compound  case  theory  remark  shortest Zr(adsorbate)-W(surface) bond length [angstrom]
ZrCl4 adsorbed on bare W(110)  coverage 0.88 per nm², intact  vdW-DF2  partly dissociated, with a bond stretched by over 18%  2.92